DFT results

crystal, symmetry, case, theory, ground-state Bader charge of O [e], O Bader charge variation ΔQ with respect to the perfect lattice [e]
α-quartz silicon(IV) oxide, P3221, "complex formed by a substitutional zirconium impurity at the silicon site and an oxygen vacancy (Zr_Si–V_O), charge +2, atom: O with 3 Si at 1.77 to 1.84 Å, 1.8 Å from the defect", DFT (r2SCAN), -1.65, -0.03